near-interfacial V_O defect with one S atom added, a-SiO2 on a-InGaZnO4, model #2, a-SiO2 side of interface 1, d = 0.4 Å by HISS (remark: one site in one model; a metastable level in HSE06; includes a wider rearrangement of the stack; the same calculation in HSE06 missed its lab check) -> transition level above valence band of amorphous InGaZnO4 (+3/+2) 1.70 eV, transition level above valence band of amorphous InGaZnO4 (+2/+1) 1.84 eV, transition level above valence band of amorphous InGaZnO4 (+1/0) 1.24 eV
H_i in a-In-Ga-Zn-O (In:Ga:Zn = 3:1:1) by DD-PBE0 (remark: a learned potential made the glass; not checked against measurements; some of its traps are shallow in r2SCAN, and may ionise in a larger cell) -> standard deviation over samples of the transition level (+1/-1, between each charge's most stable site) 0.14 eV
reaction Pt(acac)* → Pt(CH3C(O)CHC(CH2)O)* + H* on Pt(111), acac: acetylacetonate by optB88-vdW//rev-vdW-DF2 (remark: the same calculation in rev-vdW-DF2 missed its lab check) -> activation barrier from the adsorbed reactant 0.93 eV
loss of one Cl atom from adsorbed AlHCl to the Cu(111) surface, leaving AlH* and Cl* by harmonic transition-state theory on RPBE//rev-vdW-DF2 -> log10 of the forward rate constant in s⁻¹ (200 °C) 5.0, log10 of the forward rate constant in s⁻¹ (300 °C) 6.3, log10 of the forward rate constant in s⁻¹ (400 °C) 7.3, log10 of the backward rate constant in s⁻¹ (300 °C, per site at unit coverages) 12.0
reaction Ni(iPr-amd)* → Ni* + iPr-amd* on Ni/Si-terminated NiSi(111), iPr-amd: N,N'-diisopropylacetamidinate by harmonic transition-state theory on RPBE//rev-vdW-DF2 (remark: DFT didn't follow the whole path) -> log10 of the forward rate constant in s⁻¹ (200 °C) -1.6, log10 of the forward rate constant in s⁻¹ (300 °C) 0.9, log10 of the forward rate constant in s⁻¹ (400 °C) 2.6, log10 of the backward rate constant in s⁻¹ (300 °C, per site at unit coverages) 4.3
tantalum in Im-3m, Na diffusion by exchange with a vacancy, on the Ta sublattice, in a pair with one Ta vacancy by RPBE on r²SCAN geometries (remark: not checked against measurements) -> migration barrier (in all three dimensions) 0.77 eV, top of the highest hop in which the guest moves (above the lowest guest-vacancy pair) 0.17 eV, solute-vacancy binding energy (positive if they attract) 0.52 eV
low-density amorphous InGaZnO4 (5.24 g/cm³), O atom (bonded to 2 In and 1 Ga; 3.11 Å from the defect) at an O vacancy (charge +2; the missing O was bonded to 1 In, 1 Ga and 2 Zn; nearest metals In at 2.3 Å, Zn at 2.4 Å, Zn at 2.5 Å, Ga at 2.8 Å and Zn at 3.4 Å) by DFT (r2SCAN) (remark: not checked against measurements; a learned potential made the glass; without the cell's charged background, about 0.2 eV higher per unit of positive charge; with the core hole its sign may differ) -> initial-state O 1s binding-energy shift (relative to its element's mean in the defect-free film) 0.64 eV, initial-state O 1s binding-energy shift (relative to the same atom without the defect) 0.11 eV
t-phase (P42/nmc) Hf0.5Zr0.5O2 with Y and Ga dopants on 6.25% and 6.25% of the cation sites and compensating vacancies on 3.12% of the O sublattice, unstressed, disorder represented by a single Hf14Zr14Y2Ga2O62 quasirandom cell by hybrid DFT (HSE06) (remark: not checked against measurements; the tetragonal cell is distorted, and is tetragonal only on average; the cell is held, and may deform if free) -> mean optical permittivity 4.45
gas-phase dissociation GaCl3(py) → GaCl2(py) + Cl, py: pyridine by PBE0-D3(BJ)//ωB97X-D3(BJ) (remark: not checked against measurements) -> bond dissociation energy at 0 K 4.43 eV
amorphous In-Ga-Zn oxide (In:Ga:Zn = 2:1:1), O atom (bonded to 2 In and 1 Ga; 2.77 Å from the defect) at interstitial H (charge -1; as H on metal; nearest metals Zn at 1.6 Å, In at 2.1 Å, Ga at 2.7 Å, Zn at 2.8 Å and In at 3.2 Å) by HSE06 on r²SCAN geometries (remark: such values missed their lab check; a learned potential made the glass; usually not the lowest form at this charge) -> quadrupole coupling C_Q of ¹⁷O 4.48 MHz
SiCl2N(CH3)2* → N(CH3)2* + SiCl2* step on Si-terminated RhSi(011), MnP prototype, with b < a < c by optB88-vdW//rev-vdW-DF2 (remark: not checked against measurements) -> reaction energy (each species adsorbed separately) 0.23 eV
silver in Fm-3m, F in an interstitial position (F_i), minimum-energy position, CN = 6 (F–Ag), via dissociation of HF into dissolved F and free H2 by PBEsol on rescaled r²SCAN geometries (remark: not checked against measurements) -> solution energy (without zero-point energy) 2.18 eV, solution energy (with zero-point energy from r2SCAN) 2.11 eV